Simulation summary

r2SCAN+U shifted to the HSE06 gap run on Cu2Co3Mn3O16 in Cm, monoclinic finished: calculated absorption onset energy minus bandgap = 0.02 eV, direct absorption onset at α = 10 μm⁻¹ = 1.60 eV, 589 nm absorption coefficient due to k-conserving transitions = 43 per μm, ideal solar conversion efficiency of a 0.5 micron thick PV cell without phonon-assisted absorption = 32.0 %
r2SCAN+rVV10 shifted to the HSE06 gap run on EuSn3I8 in R-3m, rhombohedral finished: calculated absorption onset energy minus bandgap = 0.47 eV, direct absorption onset at α = 10 μm⁻¹ = 4.45 eV, 589 nm absorption coefficient due to k-conserving transitions = 0.00 per μm, ideal solar conversion efficiency of a 0.5 micron thick PV cell without phonon-assisted absorption = 8.2 %
r2SCAN shifted to the HSE06 gap run on PdF2 in Pbca finished: calculated absorption onset energy minus bandgap = 0.02 eV, direct absorption onset at α = 10 μm⁻¹ = 2.81 eV, 589 nm absorption coefficient due to k-conserving transitions = 0.00 per μm, ideal solar conversion efficiency of a 0.5 micron thick PV cell without phonon-assisted absorption = 8.0 %
r2SCAN shifted to the HSE06 gap run on ordered Mg2Sn0.5Si0.5 in R-3m, rhombohedral finished: calculated absorption onset energy minus bandgap = 1.27 eV, direct absorption onset at α = 10 μm⁻¹ = 2.29 eV, 589 nm absorption coefficient due to k-conserving transitions = 1.7 per μm, ideal solar conversion efficiency of a 0.5 micron thick PV cell without phonon-assisted absorption = 1.1 %
r2SCAN shifted to the HSE06 gap run on Li2PbCeSe4 in P2/m finished: calculated absorption onset energy minus bandgap = 0.30 eV, direct absorption onset at α = 10 μm⁻¹ = 1.62 eV, 589 nm absorption coefficient due to k-conserving transitions = 12 per μm, ideal solar conversion efficiency of a 0.5 micron thick PV cell without phonon-assisted absorption = 23.3 %
r2SCAN shifted to the HSE06 gap run on GaCr5S8 in Cm, monoclinic finished: calculated absorption onset energy minus bandgap = 0.35 eV, direct absorption onset at α = 10 μm⁻¹ = 2.52 eV, 589 nm absorption coefficient due to k-conserving transitions = 0.00 per μm, ideal solar conversion efficiency of a 0.5 micron thick PV cell without phonon-assisted absorption = 13.6 %
r2SCAN shifted to the HSE06 gap run on Na3UV2S6 in C2/m, monoclinic finished: calculated absorption onset energy minus bandgap = 0.11 eV, direct absorption onset at α = 10 μm⁻¹ = 1.55 eV, 589 nm absorption coefficient due to k-conserving transitions = 36 per μm, ideal solar conversion efficiency of a 0.5 micron thick PV cell without phonon-assisted absorption = 27.3 %
r2SCAN shifted to the HSE06 gap run on Cu2FeSiS4 in I-42m, tetragonal finished: calculated absorption onset energy minus bandgap = 0.28 eV, direct absorption onset at α = 10 μm⁻¹ = 3.04 eV, 589 nm absorption coefficient due to k-conserving transitions = 0.00 per μm, ideal solar conversion efficiency of a 0.5 micron thick PV cell without phonon-assisted absorption = 7.2 %
r2SCAN+rVV10 shifted to the HSE06 gap run on NaSr2BiO in P4/mmm, tetragonal finished: calculated absorption onset energy minus bandgap = 0.12 eV, direct absorption onset at α = 10 μm⁻¹ = 2.14 eV, 589 nm absorption coefficient due to k-conserving transitions = 9.6 per μm, ideal solar conversion efficiency of a 0.5 micron thick PV cell without phonon-assisted absorption = 26.5 %
r2SCAN+rVV10 shifted to the HSE06 gap run on BeIn2Po4 in I-4, tetragonal finished: calculated absorption onset energy minus bandgap = 0.09 eV, direct absorption onset at α = 10 μm⁻¹ = 1.90 eV, 589 nm absorption coefficient due to k-conserving transitions = 30 per μm, ideal solar conversion efficiency of a 0.5 micron thick PV cell without phonon-assisted absorption = 25.7 %
r2SCAN shifted to the HSE06 gap run on Ca6FeN5 in P6_3/mcm, hexagonal finished: calculated absorption onset energy minus bandgap = 0.17 eV, direct absorption onset at α = 10 μm⁻¹ = 1.63 eV, 589 nm absorption coefficient due to k-conserving transitions = 0.14 per μm, ideal solar conversion efficiency of a 0.5 micron thick PV cell without phonon-assisted absorption = 19.4 %
r2SCAN shifted to the HSE06 gap run on MgCd2O3 in Cmc2_1, orthorhombic finished: calculated absorption onset energy minus bandgap = 0.02 eV, direct absorption onset at α = 10 μm⁻¹ = 2.90 eV, 589 nm absorption coefficient due to k-conserving transitions = 0.00 per μm, ideal solar conversion efficiency of a 0.5 micron thick PV cell without phonon-assisted absorption = 16.4 %
r2SCAN+U+rVV10 shifted to the HSE06 gap run on NaLiVBr6 in C2, monoclinic finished: calculated absorption onset energy minus bandgap = 0.16 eV, direct absorption onset at α = 10 μm⁻¹ = 1.84 eV, 589 nm absorption coefficient due to k-conserving transitions = 18 per μm, ideal solar conversion efficiency of a 0.5 micron thick PV cell without phonon-assisted absorption = 27.5 %
r2SCAN+U shifted to the HSE06 gap run on NiSb2O6 in P321, trigonal finished: calculated absorption onset energy minus bandgap = 0.73 eV, direct absorption onset at α = 10 μm⁻¹ = 4.33 eV, 589 nm absorption coefficient due to k-conserving transitions = 0.12 per μm, ideal solar conversion efficiency of a 0.5 micron thick PV cell without phonon-assisted absorption = 10.1 %
r2SCAN+rVV10 shifted to the HSE06 gap run on Nd2Br3 in C2/m, monoclinic (remark: 4f levels left out) finished: calculated absorption onset energy minus bandgap = 0.19 eV, direct absorption onset at α = 10 μm⁻¹ = 1.34 eV, 589 nm absorption coefficient due to k-conserving transitions = 29 per μm, ideal solar conversion efficiency of a 0.5 micron thick PV cell without phonon-assisted absorption = 24.6 %
r2SCAN shifted to the HSE06 gap run on ZrH2Se in R3m finished: calculated absorption onset energy minus bandgap = 0.19 eV, direct absorption onset at α = 10 μm⁻¹ = 1.19 eV, 589 nm absorption coefficient due to k-conserving transitions = 25 per μm, ideal solar conversion efficiency of a 0.5 micron thick PV cell without phonon-assisted absorption = 25.3 %